Relaxed structures from a DFT study of interstitial H near the interface of amorphous Al2O3 on amorphous Si3N4

They can include metastable forms and reference structures, such as a clean host or a free molecule. Learned potentials proposed many of the starting structures, and made any amorphous part.

A periodic cell (Al52HN72O78Si54, charge -1), relaxed in r2SCAN:
257
Lattice="11 0 0 0 11 0 0 0 22.616" pbc="T T T"
Si 5.852 1.152 0.219
N 6.609 2.698 0.192
O 0.127 4.749 0.211
N 4.53 4.858 0.243
Si 0.887 6.213 0.15
N 10.75 1.933 0.388
N 0.127 10.244 0.421
O 0.026 7.546 0.493
Si 6.007 4.219 0.735
Si 10.132 8.906 0.693
Al 2.002 9.898 0.743
N 2.302 3.228 0.772
Al 8.829 2.393 0.949
O 8.621 0.58 1.092
Si 3.181 1.741 1.072
N 2.214 6.046 1.174
N 1.972 0.618 1.304
Si 3.162 4.623 1.271
Si 3.32 7.33 1.422
N 6.869 9.149 1.36
Si 0.305 0.665 1.505
N 8.793 6.074 1.618
N 6.103 0.603 1.801
N 2.496 8.696 2.018
Si 7.522 10.699 1.974
N 9.467 9.042 2.22
N 6.456 4.746 2.274
N 4.699 7.011 2.408
Si 5.873 8.356 2.536
N 4.042 1.87 2.553
N 8.916 3.212 2.609
Si 8.183 4.764 2.638
Si 8.693 7.502 2.608
Si 4.937 0.422 3.045
N 3.696 4.478 2.956
N 10.917 0.325 3.134
N 4.84 9.604 3.137
Si 5.117 5.454 3.157
N 7.13 7.504 3.348
Si 3.19 9.311 3.463
Si 9.693 10.144 3.585
N 8.071 10.744 3.634
Si 3.352 2.937 3.719
N 2.812 10.955 3.9
N 1.66 2.517 3.962
N 9.648 7.288 3.965
Si 1.308 0.854 4.068
H 7.051 3.342 4.086
N 0.447 4.978 4.107
Si 8.521 3.08 4.393
N 8.489 5.109 4.396
N 5.637 0.737 4.559
Si 10.194 5.843 4.631
Si 7.24 6.429 4.7
N 5.706 5.636 4.781
Si 7.221 0.342 5.019
Si 0.638 3.586 4.955
N 2.75 8.801 5.118
N 10.027 9.545 5.176
N 4.006 2.776 5.347
N 7.856 1.888 5.53
N 10.14 2.879 5.479
Si 9.39 7.972 5.517
Si 2.697 10.502 5.589
N 1.149 0.263 5.7
Si 4.888 1.382 5.908
N 7.688 7.464 5.974
N 10.287 6.698 6.182
Si 5.204 5.484 6.41
N 7.178 10.245 6.385
Si 10.875 10.432 6.389
N 1.467 3.713 6.499
Si 2.958 7.823 6.475
N 3.802 0.268 6.618
Si 3.133 3.427 6.682
N 4.638 7.215 6.708
Si 7.193 2.803 6.863
N 3.779 4.934 7.046
N 9.759 0.484 7.138
Si 9.988 2.176 7.117
Si 7.222 8.618 7.1
N 5.991 1.617 7.244
N 1.851 6.726 7.232
N 6.278 4.324 7.253
Si 0.165 6.501 7.558
N 0.461 9.403 7.625
Si 8.352 10.681 7.57
N 8.777 8.994 7.741
N 3.205 8.961 7.85
N 8.608 2.852 7.887
N 3.457 2.514 8.123
Si 0.848 3.909 8.119
Si 3.511 0.823 8.215
Si 2.926 5.818 8.237
Si 4.57 7.966 8.232
N 0.231 2.374 8.472
N 10.671 5.066 8.456
N 6.195 8.378 8.572
Si 10.175 8.851 8.633
Si 1.836 9.632 8.633
N 2.034 0.304 8.821
Si 6.242 1.096 8.869
Si 6.023 4.039 9.038
N 10.704 7.358 8.974
N 7.598 0.036 9.084
N 2.125 4.589 9.064
N 4.737 0.465 9.392
N 3.825 6.858 9.392
Si 8.274 3.229 9.518
N 6.682 2.534 9.625
Si 3.236 3.418 9.588
N 7.484 4.801 9.597
Si 1.161 1.53 9.66
Si 10.581 6.019 9.939
N 4.647 4.287 10.005
N 9.935 9.767 10.007
Si 6.199 8.428 10.302
N 1.624 9.139 10.278
Si 8.398 10.314 10.446
N 2.321 2.435 10.63
Al 3.077 8.1 10.69
N 9.341 3.07 10.854
Si 7.661 5.743 10.903
O 9.21 6.19 10.916
O 6.289 6.742 10.866
N 4.709 9.09 10.872
N 0.279 0.829 10.984
Al 4.563 5.792 11.034
Si 0.323 10.038 10.97
Si 4.575 10.833 10.953
O 0.708 5.899 11.07
N 7.483 9.036 11.212
Si 9.851 1.594 11.576
N 8.672 0.416 11.694
O 3.258 0.085 11.967
O 3.432 6.894 11.954
N 5.678 0.44 12.118
Al 2.638 1.75 12.302
Al 9.223 4.011 12.443
O 7.668 4.987 12.453
O 0.034 9.594 12.457
O 4.97 5.158 12.798
Al 0.935 5.807 12.767
Al 7.35 0.312 12.889
Al 7.299 8.467 12.984
O 3.978 2.769 13.067
O 9.837 2.331 13.207
O 1.979 4.446 13.349
O 10.554 4.729 13.28
Al 5.348 1.772 13.414
Al 4.714 10.256 13.389
O 6.154 7.25 13.492
Al 4.294 7.273 13.477
O 1.433 1.706 13.714
O 1.148 7.197 13.714
Al 9.935 9.742 13.712
Al 6.488 5.497 13.813
O 8.883 8.279 13.802
O 7.086 1.796 13.914
Al 0.616 3.363 13.909
Al 3.676 4.404 13.919
O 3.922 8.874 13.948
O 6.615 9.859 13.895
O 8.742 10.919 14.265
O 4.485 0.61 14.482
Al 8.809 1.722 14.842
O 3.813 6.169 14.77
O 0.265 9.873 14.911
Al 0.884 8.213 15.017
Al 0.998 0.541 15.052
O 5.965 4.29 15.15
O 7.875 5.979 15.075
Al 8.826 7.43 15.398
O 8.755 3.434 15.493
O 3.395 3.679 15.642
Al 7.471 10.276 15.554
O 10.506 1.272 15.711
O 0.556 3.577 15.684
O 10.535 7.404 15.957
O 2.342 0.138 16.104
Al 4.262 0.275 16.198
Al 7.475 4.584 16.178
Al 3.104 6.775 16.228
O 2.196 8.29 16.198
O 8.108 8.782 16.324
O 8.169 0.886 16.437
O 6.034 10.712 16.435
Al 4.955 3.475 16.497
O 1.761 5.688 16.584
Al 10.076 3.586 16.654
Al 1.984 3.935 16.675
O 4.876 1.777 16.899
Al 0.181 6.305 17.185
Al 6.62 1.327 17.295
O 9.794 5.203 17.339
Al 2.337 9.729 17.264
Al 9.92 0.821 17.357
O 6.816 3.212 17.352
O 6.808 5.695 17.539
O 4.162 6.843 17.628
O 3.989 10.12 17.587
O 9.606 2.502 17.975
O 9.585 10.195 18.039
O 4.541 4.183 18.08
Al 5.859 6.993 18.201
Al 8.219 8.971 18.207
O 0.498 0.813 18.343
O 1.514 3.423 18.296
O 6.368 8.627 18.284
O 1.361 9.28 18.61
Al 5.422 10.114 18.632
Al 6.306 4.366 18.743
O 6.703 0.402 18.837
O 0.837 6.455 18.799
O 8.981 7.452 18.789
Al 9.188 5.777 19.35
Al 3.678 6.219 19.267
Al 10.992 10.298 19.279
Al 1.484 1.922 19.406
Al 9.225 3.163 19.543
Al 4.019 3.375 19.642
O 7.923 4.478 19.576
O 3.273 1.794 19.683
O 10.358 4.49 19.756
O 5.397 6.145 19.791
Al 1.109 4.828 19.93
Al 1.29 7.831 19.866
O 2.952 4.803 19.972
O 3.11 7.717 19.984
O 8.02 9.462 20.043
O 5.703 3.429 20.169
O 4.525 10.175 20.159
Al 7.902 0.299 20.293
O 8.11 2.091 20.347
O 9.798 0.276 20.435
O 10.867 8.789 20.393
Al 9.214 8.192 20.582
O 1.406 0.532 20.682
O 1.053 3.152 20.902
Al 3.328 0.353 20.958
O 9.096 6.463 21.055
Al 7.222 3.42 21.205
O 1.15 6.335 21.154
Al 4.11 8.711 21.169
O 5.927 8.098 21.42
Al 10.941 0.528 21.692
O 6.76 0.068 21.778
Al 5.341 6.348 21.842
O 2.859 9.762 21.865
O 8.807 3.747 22.221
O 6.849 5.272 22.16
Al 7.052 9.243 22.174
O 8.865 8.792 22.254
N 4.2 1.201 22.399
Al 8.724 5.501 22.498
O 3.948 7.473 22.499
Si 0.804 3.261 22.566

A periodic cell (Al52HN72O78Si54, charge -1), relaxed in r2SCAN:
257
Lattice="11 0 0 0 11 0 0 0 22.616" pbc="T T T"
Si 5.81 1.112 0.197
N 6.584 2.664 0.238
O 0.105 4.747 0.236
Si 0.868 6.21 0.177
N 4.521 4.841 0.287
N 10.744 1.932 0.411
N 0.117 10.243 0.446
O 0.013 7.549 0.535
Si 10.113 8.911 0.729
N 2.281 3.229 0.784
Si 5.991 4.185 0.778
Al 1.994 9.877 0.755
O 8.544 0.603 0.984
Si 3.176 1.749 1.047
Al 8.838 2.399 0.985
N 2.195 6.029 1.204
N 1.99 0.604 1.299
Si 3.147 4.609 1.304
Si 3.306 7.309 1.443
N 6.897 9.049 1.377
Si 0.332 0.669 1.514
N 8.767 6.14 1.638
N 5.982 0.412 1.716
Si 7.513 10.658 1.902
N 2.467 8.67 2.04
N 9.426 9.098 2.249
N 6.468 4.685 2.335
N 4.69 6.971 2.422
N 4.051 1.863 2.516
Si 8.195 4.829 2.631
Si 5.851 8.321 2.568
N 8.998 3.305 2.661
Si 8.643 7.567 2.657
H 6.96 2.171 2.887
Si 4.833 0.335 3.021
N 3.7 4.459 2.983
N 10.938 0.367 3.142
Si 5.115 5.433 3.192
N 4.801 9.54 3.165
N 7.093 7.493 3.413
Si 3.159 9.265 3.496
N 8.105 10.978 3.518
Si 9.652 10.237 3.601
Si 3.417 2.905 3.738
N 2.844 10.949 3.9
N 1.716 2.525 3.981
N 9.566 7.348 4.037
Si 1.332 0.866 4.073
Si 7.159 1.35 4.059
N 0.383 4.951 4.15
Si 8.996 3.357 4.445
N 8.491 5.109 4.394
N 5.641 0.761 4.462
Si 10.239 5.967 4.662
N 5.702 5.595 4.812
Si 7.224 6.416 4.752
Si 0.755 3.593 5.002
N 9.993 9.576 5.148
N 7.67 2.557 5.193
N 2.725 8.8 5.155
N 4.078 2.74 5.363
N 10.268 2.841 5.523
Si 2.707 10.51 5.608
N 1.152 0.271 5.697
Si 9.303 8.039 5.672
Si 5.004 1.298 5.892
N 7.657 7.333 6.078
N 10.326 6.754 6.198
Si 10.824 10.467 6.359
N 1.544 3.699 6.53
Si 5.205 5.519 6.45
Si 2.977 7.832 6.516
N 3.839 0.267 6.607
N 6.827 10.049 6.575
Si 3.22 3.399 6.701
N 4.648 7.223 6.748
Si 7.191 2.97 6.799
N 9.594 0.498 6.992
N 3.793 4.931 7.073
N 6.145 1.637 7.154
Si 9.992 2.137 7.169
Si 7.123 8.523 7.166
N 6.278 4.398 7.313
N 1.872 6.718 7.255
Si 8.175 10.586 7.398
Si 0.19 6.496 7.571
N 8.845 8.919 7.559
N 0.456 9.482 7.628
N 8.63 2.936 7.812
N 3.223 8.953 7.889
N 3.543 2.498 8.146
Si 0.877 3.885 8.133
Si 3.568 0.804 8.213
Si 2.93 5.795 8.267
Si 4.579 7.937 8.296
N 0.245 2.332 8.46
N 10.709 5.059 8.464
Si 10.169 8.855 8.586
Si 1.844 9.639 8.64
N 6.214 8.207 8.687
N 2.091 0.302 8.834
Si 6.322 1.063 8.791
N 7.661 0.005 9.043
N 10.709 7.366 8.963
Si 6.033 4.031 9.073
N 2.144 4.549 9.089
N 4.814 0.431 9.352
N 3.803 6.828 9.434
Si 8.292 3.227 9.482
N 6.714 2.509 9.575
Si 3.267 3.39 9.612
N 7.493 4.785 9.633
Si 1.187 1.497 9.672
Si 10.596 6.034 9.944
N 9.908 9.716 9.988
N 4.666 4.26 10.057
N 1.617 9.127 10.276
Si 6.199 8.377 10.375
Si 8.389 10.3 10.424
N 2.329 2.412 10.642
Al 3.064 8.084 10.72
N 9.359 3.047 10.824
Si 7.675 5.722 10.941
O 9.226 6.176 10.928
N 4.706 9.075 10.909
Si 4.616 10.828 10.927
N 0.272 0.788 10.961
O 6.293 6.702 10.96
Si 0.293 9.995 10.954
Al 4.564 5.768 11.08
O 0.73 5.924 11.07
N 7.483 9.027 11.248
Si 9.849 1.567 11.555
N 8.673 0.395 11.684
O 3.286 0.076 11.951
O 3.435 6.881 11.991
N 5.692 0.436 12.114
Al 2.659 1.731 12.315
Al 9.239 3.977 12.426
O 0.013 9.556 12.444
O 7.69 4.96 12.483
O 4.978 5.137 12.836
Al 0.947 5.794 12.769
Al 7.357 0.285 12.884
Al 7.295 8.451 13.015
O 3.986 2.753 13.086
O 9.836 2.309 13.191
O 10.57 4.701 13.259
Al 5.36 1.752 13.42
O 1.991 4.433 13.356
Al 4.688 10.245 13.355
O 6.155 7.235 13.546
Al 4.297 7.267 13.515
O 1.436 1.685 13.712
O 1.136 7.175 13.735
Al 9.932 9.716 13.711
Al 6.499 5.477 13.843
O 8.882 8.254 13.825
O 7.094 1.773 13.92
Al 0.626 3.346 13.906
Al 3.681 4.388 13.943
O 6.61 9.85 13.906
O 3.913 8.87 13.965
O 8.745 10.898 14.267
O 4.486 0.587 14.476
Al 8.804 1.702 14.838
O 3.807 6.156 14.797
O 0.265 9.854 14.905
Al 0.875 8.192 15.035
Al 0.993 0.523 15.053
O 7.879 5.955 15.107
O 5.967 4.272 15.182
Al 8.821 7.412 15.421
O 8.751 3.408 15.506
Al 7.463 10.256 15.557
O 10.503 1.255 15.717
O 0.555 3.56 15.683
O 3.39 3.667 15.665
O 10.528 7.39 15.984
O 2.336 0.123 16.108
Al 4.262 0.249 16.191
Al 7.479 4.559 16.208
O 2.186 8.274 16.216
Al 3.092 6.758 16.252
O 8.099 8.765 16.34
O 8.165 0.863 16.44
Al 4.95 3.457 16.518
O 6.032 10.687 16.453
O 1.749 5.673 16.607
Al 10.077 3.554 16.66
Al 1.972 3.92 16.687
O 4.879 1.754 16.893
Al 0.166 6.282 17.207
Al 6.618 1.306 17.302
Al 2.328 9.718 17.273
Al 9.908 0.795 17.36
O 6.817 3.189 17.386
O 9.785 5.17 17.353
O 6.802 5.67 17.57
O 3.982 10.101 17.587
O 4.152 6.816 17.652
O 9.593 2.477 17.987
O 4.533 4.151 18.108
O 9.578 10.172 18.054
Al 5.849 6.97 18.225
Al 8.211 8.95 18.219
O 0.488 0.793 18.344
O 1.478 3.416 18.306
O 6.359 8.604 18.303
O 1.359 9.266 18.627
Al 5.414 10.097 18.632
O 6.701 0.386 18.849
Al 6.292 4.342 18.774
O 0.82 6.433 18.823
O 8.979 7.433 18.805
Al 3.668 6.188 19.287
Al 10.988 10.286 19.293
Al 1.459 1.909 19.407
Al 9.168 5.762 19.379
Al 9.2 3.146 19.544
O 7.905 4.462 19.615
O 3.246 1.771 19.665
Al 4.008 3.346 19.672
O 10.334 4.472 19.785
O 5.385 6.113 19.816
Al 1.089 4.813 19.944
Al 1.282 7.815 19.88
O 2.935 4.776 19.994
O 3.099 7.687 20.003
O 8.009 9.438 20.06
O 5.691 3.404 20.206
O 4.5 10.151 20.154
Al 7.889 0.281 20.309
O 9.783 0.259 20.443
O 8.108 2.08 20.39
O 10.865 8.778 20.41
Al 9.214 8.185 20.599
O 1.377 0.517 20.691
Al 3.3 0.333 20.946
O 1.036 3.141 20.918
O 9.074 6.459 21.079
O 1.132 6.327 21.181
Al 4.095 8.691 21.176
Al 7.208 3.397 21.25
O 5.903 8.07 21.427
Al 10.912 0.519 21.708
O 6.715 0.027 21.756
Al 5.319 6.324 21.871
O 2.848 9.745 21.875
O 6.828 5.259 22.208
Al 7.036 9.205 22.171
N 4.169 1.232 22.347
O 8.777 3.756 22.296
O 8.863 8.794 22.27
Al 8.693 5.519 22.527
O 3.93 7.458 22.521
Si 0.788 3.264 22.578

A periodic cell (Al52HN72O78Si54, charge -1), relaxed in r2SCAN:
257
Lattice="11 0 0 0 11 0 0 0 22.616" pbc="T T T"
Al 6.984 9.204 0.026
Si 5.802 1.203 0.111
N 6.405 2.778 0.123
Si 0.824 6.196 0.145
O 0.115 4.71 0.209
O 3.942 7.662 0.157
N 10.826 1.963 0.381
N 4.502 5.068 0.445
N 0.075 10.236 0.437
O 10.944 7.517 0.499
Si 5.933 4.28 0.747
Si 10.071 8.885 0.704
N 2.346 3.231 0.76
Al 1.958 9.878 0.763
Al 9.041 2.505 0.962
O 8.731 0.783 1.089
Si 3.154 1.717 1.082
N 6.622 7.783 1.149
N 2.103 6.03 1.229
Si 3.119 4.65 1.342
N 1.95 0.596 1.378
Si 0.276 0.647 1.502
Si 3.157 7.315 1.566
N 8.741 5.961 1.71
Si 7.632 10.793 1.84
N 6.165 0.808 1.861
N 2.311 8.685 2.111
H 6.373 1.744 2.224
N 9.355 8.978 2.225
N 6.362 4.638 2.388
N 4.041 1.842 2.55
Si 8.408 7.463 2.551
Si 5.725 8.083 2.56
N 8.819 3.154 2.701
Si 8.086 4.711 2.693
N 4.407 6.942 2.729
N 4.828 9.565 2.886
N 3.588 4.419 3.046
Si 4.824 0.34 3.066
N 10.923 0.256 3.134
Si 5.005 5.369 3.282
Si 3.2 9.242 3.442
N 6.981 7.509 3.557
Si 9.661 10.091 3.565
N 8.108 10.841 3.58
Si 3.337 2.871 3.735
N 2.931 10.924 3.903
Si 1.349 0.766 4.016
N 1.662 2.44 3.969
N 9.388 7.183 3.964
N 0.336 4.869 4.066
N 5.601 0.64 4.544
Si 8.845 3.09 4.454
N 8.405 4.935 4.475
Si 10.138 5.811 4.589
Si 7.219 6.367 4.798
Si 7.227 0.399 4.941
N 5.702 5.519 4.859
Si 0.69 3.532 4.953
N 2.829 8.769 5.106
N 10.012 9.463 5.138
N 7.647 2.176 5.284
N 4.019 2.731 5.353
N 10.22 2.769 5.498
Si 9.325 7.916 5.513
N 1.184 0.16 5.639
Si 2.756 10.454 5.597
Si 4.905 1.343 5.905
N 10.32 6.673 6.109
N 7.68 7.363 6.104
N 7.222 10.263 6.309
Si 10.875 10.377 6.326
N 1.491 3.696 6.489
Si 5.195 5.474 6.467
Si 2.974 7.789 6.467
N 3.828 0.244 6.635
Si 3.159 3.401 6.688
N 4.643 7.195 6.726
Si 7.169 2.874 6.814
N 9.742 0.476 7.019
N 3.768 4.914 7.065
Si 7.209 8.621 7.101
N 6.05 1.603 7.194
Si 10.03 2.137 7.165
N 1.852 6.702 7.209
N 6.266 4.332 7.299
Si 0.164 6.477 7.513
Si 8.36 10.673 7.528
N 0.45 9.407 7.605
N 8.775 8.997 7.712
N 8.614 2.841 7.824
N 3.19 8.947 7.824
N 3.482 2.497 8.127
Si 0.862 3.898 8.114
Si 3.53 0.805 8.228
Si 2.918 5.808 8.246
Si 4.559 7.97 8.24
N 10.673 5.048 8.422
N 0.251 2.35 8.46
N 6.18 8.409 8.561
Si 10.168 8.841 8.608
Si 1.828 9.62 8.615
N 2.045 0.29 8.812
Si 6.265 1.087 8.837
N 10.688 7.339 8.914
N 7.622 0.034 9.04
Si 6.034 4.028 9.065
N 2.123 4.571 9.067
N 4.77 0.453 9.38
N 3.812 6.853 9.387
Si 8.292 3.217 9.485
N 6.701 2.518 9.601
Si 3.245 3.407 9.591
N 7.506 4.784 9.582
Si 1.181 1.508 9.67
Si 10.579 6.021 9.912
N 4.651 4.28 10.011
N 9.932 9.752 9.979
Si 6.194 8.422 10.292
N 1.61 9.116 10.25
Si 8.397 10.303 10.42
N 2.32 2.43 10.623
Al 3.069 8.097 10.697
N 9.363 3.059 10.814
O 6.295 6.728 10.829
N 4.701 9.078 10.841
Si 7.677 5.737 10.882
O 9.21 6.227 10.872
N 0.273 0.807 10.96
Al 4.565 5.789 11.038
O 0.709 5.917 11.037
Si 0.316 10.021 10.951
Si 4.579 10.822 10.952
N 7.484 9.028 11.186
Si 9.849 1.579 11.554
N 8.658 0.416 11.651
O 3.238 0.094 11.898
O 3.426 6.887 11.947
N 5.679 0.416 12.12
Al 2.666 1.746 12.298
Al 9.236 3.969 12.437
O 7.689 4.965 12.409
O 0.018 9.573 12.428
Al 0.953 5.809 12.74
O 4.981 5.175 12.776
Al 7.365 0.305 12.876
O 4.006 2.772 13.034
Al 7.33 8.452 12.965
O 9.825 2.3 13.168
O 10.588 4.695 13.235
O 2.017 4.46 13.313
Al 5.357 1.762 13.418
Al 4.791 10.229 13.426
O 6.178 7.24 13.456
Al 4.315 7.252 13.468
O 1.453 1.704 13.691
O 1.137 7.199 13.693
Al 9.956 9.724 13.713
Al 6.522 5.485 13.781
O 8.908 8.263 13.776
O 7.096 1.779 13.898
Al 0.678 3.373 13.9
Al 3.707 4.406 13.916
O 3.944 8.859 13.913
O 6.641 9.84 13.875
O 8.759 10.909 14.24
O 4.462 0.604 14.459
Al 8.829 1.702 14.834
O 3.826 6.17 14.769
O 0.295 9.874 14.88
Al 1.024 0.54 15.047
O 7.926 5.943 14.982
Al 0.894 8.207 15.012
O 5.987 4.261 15.075
O 8.789 3.411 15.447
Al 8.846 7.398 15.372
Al 7.5 10.272 15.549
O 3.416 3.672 15.605
O 10.527 1.267 15.693
O 0.609 3.557 15.666
O 10.547 7.407 15.947
O 2.354 0.136 16.114
Al 7.507 4.561 16.125
Al 4.277 0.28 16.193
Al 3.103 6.785 16.229
O 2.199 8.306 16.186
O 8.126 8.759 16.285
O 8.196 0.876 16.436
O 6.053 10.759 16.35
Al 4.991 3.478 16.467
Al 10.112 3.57 16.615
O 1.762 5.696 16.57
Al 2.028 3.95 16.673
O 4.873 1.786 16.883
Al 0.177 6.297 17.183
Al 9.945 0.815 17.345
Al 6.619 1.337 17.281
O 6.813 3.237 17.318
O 9.82 5.176 17.267
Al 2.369 9.724 17.281
O 6.838 5.72 17.366
O 4.147 6.923 17.61
O 4.029 10.119 17.571
O 9.62 2.501 17.946
O 4.506 4.202 18
Al 5.896 7.036 18.021
O 9.651 10.162 17.964
O 6.386 8.673 18.208
Al 8.248 8.969 18.178
O 1.516 3.446 18.29
O 0.511 0.812 18.351
Al 6.268 4.522 18.725
O 1.408 9.285 18.652
Al 5.414 10.105 18.693
O 6.661 0.43 18.834
O 0.816 6.468 18.801
O 8.962 7.432 18.803
Al 3.828 6.258 19.32
Al 10.979 10.276 19.26
Al 1.478 1.942 19.402
Al 9.173 5.805 19.448
Al 9.18 3.186 19.483
O 5.576 6.124 19.52
Al 4.008 3.397 19.56
O 7.906 4.513 19.569
O 3.261 1.813 19.683
O 10.345 4.496 19.761
O 2.986 4.847 19.931
Al 1.131 4.853 19.877
Al 1.3 7.826 19.89
O 8.066 9.516 19.928
O 5.679 3.467 20.104
O 3.135 7.682 20.075
O 4.435 10.198 20.155
Al 7.864 0.298 20.301
O 9.787 0.295 20.413
O 8.099 2.121 20.354
O 10.837 8.78 20.392
Al 9.138 8.241 20.594
O 1.387 0.581 20.716
Al 3.263 0.342 20.941
O 1.097 3.192 20.876
O 9.054 6.495 21.126
Al 7.152 3.444 21.177
O 1.13 6.329 21.165
Al 4.089 8.73 21.224
O 5.849 8.287 21.421
Al 10.907 0.522 21.683
O 6.709 0.143 21.784
O 2.762 9.749 21.861
O 6.803 5.321 22.244
O 8.737 3.763 22.299
O 8.797 8.838 22.274
N 4.14 1.104 22.433
Si 0.87 3.276 22.522
Al 8.616 5.524 22.548
Al 5.57 6.789 22.559
